DFT results

When the reaction CoCp(CO)2 → Co(C5H5)(CO)* + CO (CoCp(CO)2 = dicarbonyl(cyclopentadienyl)cobalt) at a full inhibitor layer of (dimethylamino)trimethylsilane (bound by SiMe3(NMe2) + H* → SiC3H9* + C2H7N; 2.8 per nm²), less one molecule per cell, on a-SiO₂ with a surface OH coverage of 4.1 per nm² (supercell area of 1.45 nm²) is calculated with r²SCAN+rVV10 (remark: not checked against measurements; one patch of a glass that a learned potential made; the slab has a lower form), the E(adsorbed products) − E(separated reactants) is 1.55 eV and the ΔEr for non-interacting reactants going to non-interacting products is 1.55 eV.
We ran rev-vdW-DF2//r²SCAN+rVV10 on the reaction Ru(EtCp)2 → Ru(EtCp)* + EtCp* (Ru(EtCp)2 = bis(ethylcyclopentadienyl)ruthenium) on hydroxylated m-HfO₂(1̄11) (2.3 terminal OH/nm², 2.3 bridging OH/nm²) (supercell area of 1.31 nm²) (remark: not checked against measurements) and found that its adsorbed-product state energy with respect to the isolated reactants (with annealing of the surface) is 1.04 eV.
We ran r²SCAN+rVV10 on the reaction TiI4 → TiI3* + I* at a full inhibitor layer of aniline (bound by aniline → C6H6N* + ½ H2; 1.9 per nm²), less one molecule per cell, on clean Ru(0001) surface (supercell area of 1.57 nm²) (remark: not checked against measurements; other bonds change too) and found that its E(adsorbed products) − E(separated reactants) is -5.93 eV.
We ran RPBE//r²SCAN+rVV10 on the reaction Ru(EtCp)* + H2 → RuH* + EtCpH on TiN(111), with a full layer of O in the places of the next N, and H on one O in three, carrying the product of O-H* + Ru(EtCp)2 → O-Ru(EtCp)* + EtCpH (supercell area of 0.93 nm²) (remark: not checked against measurements; a structure isn't fully relaxed; the precursor's own reaction is doubtful) and found that its E(adsorbed products) − E(separated reactants) is 0.51 eV, its ΔEr for non-interacting reactants going to non-interacting products is 1.81 eV and its desorption energy of the gaseous by-product is 1.30 eV.
We ran RPBE//r²SCAN+rVV10 on the reaction CH3S* + H2O → MeSH + OH* at a full inhibitor layer of methanethiol (bound by MeSH → CH3S* + ½ H2; 8.1 per nm²) on clean W(110) surface (supercell area of 1.48 nm²) (remark: r2SCAN+rVV10 missed its lab check on layers' densities and losses; other bonds change too) and found that its ΔEr for non-interacting reactants going to non-interacting products is 0.01 eV.